DFT results

r²SCAN run on Cu2CdSiTe2S2 (C2) finished: max. principal κL (300 K, BTE, r2SCAN) = 3.89 W/mK
r²SCAN run on Rb2HgGe (Cmcm), temperature: 300 finished: max. principal κL (300 K, BTE, r2SCAN) = 0.68 W/mK, isotropic average of the lattice thermal conductivity tensor at 300 K without isotopic disorder (phonon Boltzmann equation, r2SCAN meta-GGA) = 0.59 W/mK, four-phonon scattering fraction for heat-carrying modes at 300 K from the Boltzmann transport equation with r2SCAN = 20.0 %, phonon mean-free-path at a normalised accumulated thermal conductivity of 0.5 at 300 K (Peierls–Boltzmann equation, r²SCAN) = 5.4 nm, lattice thermal conductivity along the a axis at 300 K from the Boltzmann transport equation with r2SCAN = 0.68 W/mK, BTE-calculated b-direction phonon thermal conductivity κph at 300 K in r2SCAN = 0.48 W/mK
r²SCAN+rVV10 run on Mg4HgCd2ZnSb16 (P1) finished: max. principal κL (300 K, BTE, r2SCAN) = 0.56 W/mK
r²SCAN+rVV10 run on Sn3As4 (P-43m), temperature: 300 finished: max. principal κL (300 K, BTE, r2SCAN) = 9.51 W/mK, isotropic average of the lattice thermal conductivity tensor at 300 K without isotopic disorder (phonon Boltzmann equation, r2SCAN meta-GGA) = 9.87 W/mK, four-phonon scattering fraction for heat-carrying modes at 300 K from the Boltzmann transport equation with r2SCAN = 9.0 %, phonon mean-free-path at a normalised accumulated thermal conductivity of 0.5 at 300 K (Peierls–Boltzmann equation, r²SCAN) = 63.9 nm, lattice thermal conductivity along the a axis at 300 K from the Boltzmann transport equation with r2SCAN = 9.51 W/mK, BTE-calculated b-direction phonon thermal conductivity κph at 300 K in r2SCAN = 9.51 W/mK
r²SCAN run on AlSnAsO6 (P312), temperature: 300 finished: max. principal κL (300 K, BTE, r2SCAN) = 31.54 W/mK, isotropic average of the lattice thermal conductivity tensor at 300 K without isotopic disorder (phonon Boltzmann equation, r2SCAN meta-GGA) = 30.38 W/mK, four-phonon scattering fraction for heat-carrying modes at 300 K from the Boltzmann transport equation with r2SCAN = 1.9 %, phonon mean-free-path at a normalised accumulated thermal conductivity of 0.5 at 300 K (Peierls–Boltzmann equation, r²SCAN) = 97.1 nm, lattice thermal conductivity along the a axis at 300 K from the Boltzmann transport equation with r2SCAN = 28.65 W/mK, BTE-calculated b-direction phonon thermal conductivity κph at 300 K in r2SCAN = 28.65 W/mK
r²SCAN run on Cs2PbSi (P-42c), temperature: 300 finished: max. principal κL (300 K, BTE, r2SCAN) = 0.21 W/mK, isotropic average of the lattice thermal conductivity tensor at 300 K without isotopic disorder (phonon Boltzmann equation, r2SCAN meta-GGA) = 0.20 W/mK, four-phonon scattering fraction for heat-carrying modes at 300 K from the Boltzmann transport equation with r2SCAN = 10.2 %, phonon mean-free-path at a normalised accumulated thermal conductivity of 0.5 at 300 K (Peierls–Boltzmann equation, r²SCAN) = 19.6 nm, lattice thermal conductivity along the a axis at 300 K from the Boltzmann transport equation with r2SCAN = 0.20 W/mK, BTE-calculated b-direction phonon thermal conductivity κph at 300 K in r2SCAN = 0.20 W/mK
r²SCAN+rVV10 run on InIrS3 (I4_1/amd), temperature: 300 finished: max. principal κL (300 K, BTE, r2SCAN) = 9.09 W/mK, isotropic average of the lattice thermal conductivity tensor at 300 K without isotopic disorder (phonon Boltzmann equation, r2SCAN meta-GGA) = 8.08 W/mK, four-phonon scattering fraction for heat-carrying modes at 300 K from the Boltzmann transport equation with r2SCAN = 5.1 %, phonon mean-free-path at a normalised accumulated thermal conductivity of 0.5 at 300 K (Peierls–Boltzmann equation, r²SCAN) = 195.1 nm, lattice thermal conductivity along the a axis at 300 K from the Boltzmann transport equation with r2SCAN = 9.09 W/mK, BTE-calculated b-direction phonon thermal conductivity κph at 300 K in r2SCAN = 9.09 W/mK
r²SCAN+rVV10 run on InN, temperature: 300, grain: 20 (remark: without scattering by electrons) finished: max. principal κL (300 K, BTE, r2SCAN) = 126.66 W/mK, isotropic average of the lattice thermal conductivity tensor at 300 K without isotopic disorder (phonon Boltzmann equation, r2SCAN meta-GGA) = 119.23 W/mK, lattice thermal conductivity along the a axis at 300 K from the Boltzmann transport equation with r2SCAN = 113.45 W/mK, BTE-calculated b-direction phonon thermal conductivity κph at 300 K in r2SCAN = 113.45 W/mK, c-axis κ_lat at 300 K from first-principles Boltzmann transport (r²SCAN) = 126.66 W/mK; vs experiment: thermal conductivity = 1.2 W/(cm K), thermal conductivity = 1 W/(cm K) (wurtzite, 300 K)
r²SCAN run on CdZnSb4 (P4_1), temperature: 300 finished: max. principal κL (300 K, BTE, r2SCAN) = 4.34 W/mK, isotropic average of the lattice thermal conductivity tensor at 300 K without isotopic disorder (phonon Boltzmann equation, r2SCAN meta-GGA) = 4.10 W/mK, four-phonon scattering fraction for heat-carrying modes at 300 K from the Boltzmann transport equation with r2SCAN = 9.9 %, phonon mean-free-path at a normalised accumulated thermal conductivity of 0.5 at 300 K (Peierls–Boltzmann equation, r²SCAN) = 227.2 nm, lattice thermal conductivity along the a axis at 300 K from the Boltzmann transport equation with r2SCAN = 4.34 W/mK, BTE-calculated b-direction phonon thermal conductivity κph at 300 K in r2SCAN = 4.34 W/mK
r²SCAN+rVV10 run on Al4GeSe3S (P1), temperature: 300 finished: max. principal κL (300 K, BTE, r2SCAN) = 15.77 W/mK, isotropic average of the lattice thermal conductivity tensor at 300 K without isotopic disorder (phonon Boltzmann equation, r2SCAN meta-GGA) = 15.19 W/mK, four-phonon scattering fraction for heat-carrying modes at 300 K from the Boltzmann transport equation with r2SCAN = 6.3 %, phonon mean-free-path at a normalised accumulated thermal conductivity of 0.5 at 300 K (Peierls–Boltzmann equation, r²SCAN) = 186.9 nm, lattice thermal conductivity along the a axis at 300 K from the Boltzmann transport equation with r2SCAN = 14.46 W/mK, BTE-calculated b-direction phonon thermal conductivity κph at 300 K in r2SCAN = 15.64 W/mK
r²SCAN run on Al4Ge3O12 (C2/m), temperature: 300 finished: max. principal κL (300 K, BTE, r2SCAN) = 38.04 W/mK, isotropic average of the lattice thermal conductivity tensor at 300 K without isotopic disorder (phonon Boltzmann equation, r2SCAN meta-GGA) = 24.52 W/mK, four-phonon scattering fraction for heat-carrying modes at 300 K from the Boltzmann transport equation with r2SCAN = 2.3 %, phonon mean-free-path at a normalised accumulated thermal conductivity of 0.5 at 300 K (Peierls–Boltzmann equation, r²SCAN) = 64.1 nm, lattice thermal conductivity along the a axis at 300 K from the Boltzmann transport equation with r2SCAN = 17.37 W/mK, BTE-calculated b-direction phonon thermal conductivity κph at 300 K in r2SCAN = 38.04 W/mK
r²SCAN+rVV10 run on Sn2GeTe3 (P3m1), temperature: 300 finished: max. principal κL (300 K, BTE, r2SCAN) = 1.52 W/mK, isotropic average of the lattice thermal conductivity tensor at 300 K without isotopic disorder (phonon Boltzmann equation, r2SCAN meta-GGA) = 1.39 W/mK, four-phonon scattering fraction for heat-carrying modes at 300 K from the Boltzmann transport equation with r2SCAN = 17.5 %, phonon mean-free-path at a normalised accumulated thermal conductivity of 0.5 at 300 K (Peierls–Boltzmann equation, r²SCAN) = 5.9 nm, lattice thermal conductivity along the a axis at 300 K from the Boltzmann transport equation with r2SCAN = 1.52 W/mK, BTE-calculated b-direction phonon thermal conductivity κph at 300 K in r2SCAN = 1.52 W/mK
r²SCAN+rVV10 run on Sb2Te3 (Pnma), temperature: 300 finished: max. principal κL (300 K, BTE, r2SCAN) = 1.64 W/mK, isotropic average of the lattice thermal conductivity tensor at 300 K without isotopic disorder (phonon Boltzmann equation, r2SCAN meta-GGA) = 0.91 W/mK, four-phonon scattering fraction for heat-carrying modes at 300 K from the Boltzmann transport equation with r2SCAN = 8.8 %, phonon mean-free-path at a normalised accumulated thermal conductivity of 0.5 at 300 K (Peierls–Boltzmann equation, r²SCAN) = 16.3 nm
r²SCAN+rVV10 run on 2H-WSeS (P63mc), temperature: 300 finished: max. principal κL (300 K, BTE, r2SCAN) = 87.58 W/mK, isotropic average of the lattice thermal conductivity tensor at 300 K without isotopic disorder (phonon Boltzmann equation, r2SCAN meta-GGA) = 64.06 W/mK, four-phonon scattering fraction for heat-carrying modes at 300 K from the Boltzmann transport equation with r2SCAN = 2.3 %, phonon mean-free-path at a normalised accumulated thermal conductivity of 0.5 at 300 K (Peierls–Boltzmann equation, r²SCAN) = 225.4 nm, lattice thermal conductivity along the a axis at 300 K from the Boltzmann transport equation with r2SCAN = 87.58 W/mK, BTE-calculated b-direction phonon thermal conductivity κph at 300 K in r2SCAN = 87.58 W/mK
r²SCAN+rVV10 run on HgTe6 (C2) finished: max. principal κL (300 K, BTE, r2SCAN) = 0.66 W/mK
r²SCAN run on YAl(BO3)2 (R-3), temperature: 300, grain: 20 finished: max. principal κL (300 K, BTE, r2SCAN) = 12.53 W/mK, isotropic average of the lattice thermal conductivity tensor at 300 K without isotopic disorder (phonon Boltzmann equation, r2SCAN meta-GGA) = 11.71 W/mK, four-phonon scattering fraction for heat-carrying modes at 300 K from the Boltzmann transport equation with r2SCAN = 3.6 %, phonon mean-free-path at a normalised accumulated thermal conductivity of 0.5 at 300 K (Peierls–Boltzmann equation, r²SCAN) = 49.9 nm, lattice thermal conductivity along the a axis at 300 K from the Boltzmann transport equation with r2SCAN = 12.53 W/mK, BTE-calculated b-direction phonon thermal conductivity κph at 300 K in r2SCAN = 12.53 W/mK
r²SCAN+rVV10 run on CdZnSe2 (P-4m2) finished: max. principal κL (300 K, BTE, r2SCAN) = 6.96 W/mK
r²SCAN+rVV10 run on AlS (R-3m), temperature: 300 finished: max. principal κL (300 K, BTE, r2SCAN) = 43.74 W/mK, isotropic average of the lattice thermal conductivity tensor at 300 K without isotopic disorder (phonon Boltzmann equation, r2SCAN meta-GGA) = 30.49 W/mK, four-phonon scattering fraction for heat-carrying modes at 300 K from the Boltzmann transport equation with r2SCAN = 9.5 %, phonon mean-free-path at a normalised accumulated thermal conductivity of 0.5 at 300 K (Peierls–Boltzmann equation, r²SCAN) = 89.0 nm, lattice thermal conductivity along the a axis at 300 K from the Boltzmann transport equation with r2SCAN = 43.74 W/mK, BTE-calculated b-direction phonon thermal conductivity κph at 300 K in r2SCAN = 43.74 W/mK
r²SCAN run on rutile HfO2, temperature: 300 finished: max. principal κL (300 K, BTE, r2SCAN) = 34.50 W/mK, isotropic average of the lattice thermal conductivity tensor at 300 K without isotopic disorder (phonon Boltzmann equation, r2SCAN meta-GGA) = 26.61 W/mK, four-phonon scattering fraction for heat-carrying modes at 300 K from the Boltzmann transport equation with r2SCAN = 5.1 %, phonon mean-free-path at a normalised accumulated thermal conductivity of 0.5 at 300 K (Peierls–Boltzmann equation, r²SCAN) = 55.5 nm, lattice thermal conductivity along the a axis at 300 K from the Boltzmann transport equation with r2SCAN = 22.44 W/mK, BTE-calculated b-direction phonon thermal conductivity κph at 300 K in r2SCAN = 22.44 W/mK; vs experiment: HfO2 (monoclinic, P21/c): thermal conductivity = 1.14 W/(m K)
r²SCAN run on hexagonal delafossite CuScO2, temperature: 300 finished: max. principal κL (300 K, BTE, r2SCAN) = 33.40 W/mK, isotropic average of the lattice thermal conductivity tensor at 300 K without isotopic disorder (phonon Boltzmann equation, r2SCAN meta-GGA) = 25.42 W/mK, four-phonon scattering fraction for heat-carrying modes at 300 K from the Boltzmann transport equation with r2SCAN = 12.2 %, phonon mean-free-path at a normalised accumulated thermal conductivity of 0.5 at 300 K (Peierls–Boltzmann equation, r²SCAN) = 107.1 nm, lattice thermal conductivity along the a axis at 300 K from the Boltzmann transport equation with r2SCAN = 20.37 W/mK, BTE-calculated b-direction phonon thermal conductivity κph at 300 K in r2SCAN = 20.37 W/mK
r²SCAN+rVV10 run on CdIn4P4Se (R3m), temperature: 300 finished: max. principal κL (300 K, BTE, r2SCAN) = 14.59 W/mK, isotropic average of the lattice thermal conductivity tensor at 300 K without isotopic disorder (phonon Boltzmann equation, r2SCAN meta-GGA) = 12.65 W/mK, four-phonon scattering fraction for heat-carrying modes at 300 K from the Boltzmann transport equation with r2SCAN = 23.7 %, phonon mean-free-path at a normalised accumulated thermal conductivity of 0.5 at 300 K (Peierls–Boltzmann equation, r²SCAN) = 103.3 nm, lattice thermal conductivity along the a axis at 300 K from the Boltzmann transport equation with r2SCAN = 14.59 W/mK, BTE-calculated b-direction phonon thermal conductivity κph at 300 K in r2SCAN = 14.59 W/mK
r²SCAN+rVV10 run on KDyTe2 (R-3m) finished: max. principal κL (300 K, BTE, r2SCAN) = 3.65 W/mK
r²SCAN+rVV10 run on lepidocrocite-type VO(OH) (Cmc2_1), temperature: 300 (remark: without scattering by spins) finished: max. principal κL (300 K, BTE, r2SCAN) = 27.47 W/mK, isotropic average of the lattice thermal conductivity tensor at 300 K without isotopic disorder (phonon Boltzmann equation, r2SCAN meta-GGA) = 19.76 W/mK, lattice thermal conductivity along the a axis at 300 K from the Boltzmann transport equation with r2SCAN = 27.47 W/mK, BTE-calculated b-direction phonon thermal conductivity κph at 300 K in r2SCAN = 5.51 W/mK, c-axis κ_lat at 300 K from first-principles Boltzmann transport (r²SCAN) = 26.22 W/mK
r²SCAN run on ZrSn7O16 (P2/m), temperature: 300 finished: max. principal κL (300 K, BTE, r2SCAN) = 40.81 W/mK, isotropic average of the lattice thermal conductivity tensor at 300 K without isotopic disorder (phonon Boltzmann equation, r2SCAN meta-GGA) = 32.66 W/mK, four-phonon scattering fraction for heat-carrying modes at 300 K from the Boltzmann transport equation with r2SCAN = 3.5 %, phonon mean-free-path at a normalised accumulated thermal conductivity of 0.5 at 300 K (Peierls–Boltzmann equation, r²SCAN) = 64.1 nm, lattice thermal conductivity along the a axis at 300 K from the Boltzmann transport equation with r2SCAN = 26.23 W/mK, BTE-calculated b-direction phonon thermal conductivity κph at 300 K in r2SCAN = 40.81 W/mK
r²SCAN run on MgSi11C11 (P3m1), temperature: 300 finished: max. principal κL (300 K, BTE, r2SCAN) = 143.76 W/mK, isotropic average of the lattice thermal conductivity tensor at 300 K without isotopic disorder (phonon Boltzmann equation, r2SCAN meta-GGA) = 132.64 W/mK, four-phonon scattering fraction for heat-carrying modes at 300 K from the Boltzmann transport equation with r2SCAN = 3.7 %, phonon mean-free-path at a normalised accumulated thermal conductivity of 0.5 at 300 K (Peierls–Boltzmann equation, r²SCAN) = 100.0 nm, lattice thermal conductivity along the a axis at 300 K from the Boltzmann transport equation with r2SCAN = 143.76 W/mK, BTE-calculated b-direction phonon thermal conductivity κph at 300 K in r2SCAN = 143.76 W/mK
r²SCAN run on GdLu3O6 (R3), temperature: 300 (remark: without scattering by spins) finished: max. principal κL (300 K, BTE, r2SCAN) = 11.83 W/mK, isotropic average of the lattice thermal conductivity tensor at 300 K without isotopic disorder (phonon Boltzmann equation, r2SCAN meta-GGA) = 11.50 W/mK, lattice thermal conductivity along the a axis at 300 K from the Boltzmann transport equation with r2SCAN = 11.83 W/mK, BTE-calculated b-direction phonon thermal conductivity κph at 300 K in r2SCAN = 11.83 W/mK, c-axis κ_lat at 300 K from first-principles Boltzmann transport (r²SCAN) = 10.78 W/mK
r²SCAN run on CuZn2AlTe4 (I-4), temperature: 300 finished: max. principal κL (300 K, BTE, r2SCAN) = 11.92 W/mK, isotropic average of the lattice thermal conductivity tensor at 300 K without isotopic disorder (phonon Boltzmann equation, r2SCAN meta-GGA) = 11.89 W/mK, four-phonon scattering fraction for heat-carrying modes at 300 K from the Boltzmann transport equation with r2SCAN = 15.3 %, phonon mean-free-path at a normalised accumulated thermal conductivity of 0.5 at 300 K (Peierls–Boltzmann equation, r²SCAN) = 222.1 nm, lattice thermal conductivity along the a axis at 300 K from the Boltzmann transport equation with r2SCAN = 11.92 W/mK, BTE-calculated b-direction phonon thermal conductivity κph at 300 K in r2SCAN = 11.92 W/mK
r²SCAN+rVV10 run on PbZrS3 (Pnma), temperature: 300 finished: max. principal κL (300 K, BTE, r2SCAN) = 1.40 W/mK, isotropic average of the lattice thermal conductivity tensor at 300 K without isotopic disorder (phonon Boltzmann equation, r2SCAN meta-GGA) = 1.34 W/mK, four-phonon scattering fraction for heat-carrying modes at 300 K from the Boltzmann transport equation with r2SCAN = 23.1 %, phonon mean-free-path at a normalised accumulated thermal conductivity of 0.5 at 300 K (Peierls–Boltzmann equation, r²SCAN) = 3.6 nm, lattice thermal conductivity along the a axis at 300 K from the Boltzmann transport equation with r2SCAN = 1.40 W/mK, BTE-calculated b-direction phonon thermal conductivity κph at 300 K in r2SCAN = 1.27 W/mK
r²SCAN run on BeGeN2 (P-4m2), temperature: 300 finished: max. principal κL (300 K, BTE, r2SCAN) = 140.58 W/mK, isotropic average of the lattice thermal conductivity tensor at 300 K without isotopic disorder (phonon Boltzmann equation, r2SCAN meta-GGA) = 160.61 W/mK, four-phonon scattering fraction for heat-carrying modes at 300 K from the Boltzmann transport equation with r2SCAN = 1.6 %, phonon mean-free-path at a normalised accumulated thermal conductivity of 0.5 at 300 K (Peierls–Boltzmann equation, r²SCAN) = 140.7 nm, lattice thermal conductivity along the a axis at 300 K from the Boltzmann transport equation with r2SCAN = 140.58 W/mK, BTE-calculated b-direction phonon thermal conductivity κph at 300 K in r2SCAN = 140.58 W/mK
r²SCAN run on NdTa7O19 (P1), temperature: 300 finished: max. principal κL (300 K, BTE, r2SCAN) = 6.14 W/mK, isotropic average of the lattice thermal conductivity tensor at 300 K without isotopic disorder (phonon Boltzmann equation, r2SCAN meta-GGA) = 3.34 W/mK, four-phonon scattering fraction for heat-carrying modes at 300 K from the Boltzmann transport equation with r2SCAN = 9.6 %, phonon mean-free-path at a normalised accumulated thermal conductivity of 0.5 at 300 K (Peierls–Boltzmann equation, r²SCAN) = 10.5 nm, lattice thermal conductivity along the a axis at 300 K from the Boltzmann transport equation with r2SCAN = 1.83 W/mK, BTE-calculated b-direction phonon thermal conductivity κph at 300 K in r2SCAN = 6.14 W/mK
r²SCAN run on YSi8O (R-3m), temperature: 300 finished: max. principal κL (300 K, BTE, r2SCAN) = 40.16 W/mK, isotropic average of the lattice thermal conductivity tensor at 300 K without isotopic disorder (phonon Boltzmann equation, r2SCAN meta-GGA) = 32.67 W/mK, four-phonon scattering fraction for heat-carrying modes at 300 K from the Boltzmann transport equation with r2SCAN = 5.1 %, phonon mean-free-path at a normalised accumulated thermal conductivity of 0.5 at 300 K (Peierls–Boltzmann equation, r²SCAN) = 66.0 nm, lattice thermal conductivity along the a axis at 300 K from the Boltzmann transport equation with r2SCAN = 40.16 W/mK, BTE-calculated b-direction phonon thermal conductivity κph at 300 K in r2SCAN = 40.16 W/mK
r²SCAN run on Lu2S3 (R-3c), temperature: 300 finished: max. principal κL (300 K, BTE, r2SCAN) = 7.72 W/mK, isotropic average of the lattice thermal conductivity tensor at 300 K without isotopic disorder (phonon Boltzmann equation, r2SCAN meta-GGA) = 6.60 W/mK, four-phonon scattering fraction for heat-carrying modes at 300 K from the Boltzmann transport equation with r2SCAN = 6.0 %, phonon mean-free-path at a normalised accumulated thermal conductivity of 0.5 at 300 K (Peierls–Boltzmann equation, r²SCAN) = 117.5 nm, lattice thermal conductivity along the a axis at 300 K from the Boltzmann transport equation with r2SCAN = 6.02 W/mK, BTE-calculated b-direction phonon thermal conductivity κph at 300 K in r2SCAN = 6.02 W/mK